DFT results

Compound & Space group & Functional & Surface energy [J/m2] \\
\hline
(110) NbV$_2$O$_6$ surface & #136 & r2SCAN & 0.8 \\
(112) ZnIn$_8$Al$_6$SiP$_{16}$ surface & #81 & r²SCAN+rVV10 & 1.0 \\
(11$\bar{2}$0) NbPtAl surface & #194 & r2SCAN & 1.8 \\
(102) CuHg$_2$GaS$_4$ surface & #121 & r2SCAN & 0.4 \\